DFT results

hafnium silicon selenide (HfSiSe) [P4/nmm], neutral Si(Se) center, 24-atom supercell at -1% equibiaxial strain parallel to (001), pure elements as reservoirs
functional: rSCAN
remark: doubtful: it includes the strain energy of another functional's geometry
E_f: 2.60 eV

bcc iron [Im-3m]
functional: MEAM (force field)
G_Hill: 86.20 GPa
VRH-averaged elastic modulus E: 221.9 GPa
elastic stiffness constant C11: 242.3 GPa
elastic stiffness constant C12: 139.0 GPa
elastic stiffness constant C44: 121.5 GPa
isotropic Poisson ratio (VRH): 0.287
experimental value: shear modulus = 82 GPa (α bcc), Young's modulus = 211 GPa (ferrite (bcc), 293 K, dynamic technique), C11 = 233 GPa (single crystal, 293 K), C12 = 140 GPa (α, 298 K), C44 = 116 GPa (α (ferrite), single crystal), Poisson's ratio = 0.28 (welded)

FePtPd2Ni4 [Pmm2], -0.5% (010) epitaxial strain, {100} in tetragonal indexing
functional: r²SCAN
density of electronic states g(E) within roughly 0.4 eV on either side of the Fermi level: 0.843 states/eV per atom
spin polarization around the Fermi energy: -57.84 %
largest atomic spin magnetic moment: 3.197 μ_B

SnSi3CGe3(010) [Cm], thickness t = 9.5 Å
functional: GGA-PBE
workfunction: 4.54 eV

Pt2SSe3 [P3m1], neutral Se vacancy (site 1 of 3), 24-atom cell
functional: TPSS
density of electronic states g(E) within roughly 0.4 eV on either side of the Fermi level: 0.299 states/eV per atom

MoSeTe [P3m1]
functional: DFT-LDA
V/N: 22.1 Å3/atom

Sn3Ge5 [Amm2]
functional: GGA-PBE
calculated bandgap energy: 0.00 eV

Pd2Au3(100) [C2/m], thickness t = 12.1 Å
functional: LDA (VWN)
remark: doubtful: it includes the strain energy of another functional's geometry
specific surface energy: 1.78 J m⁻²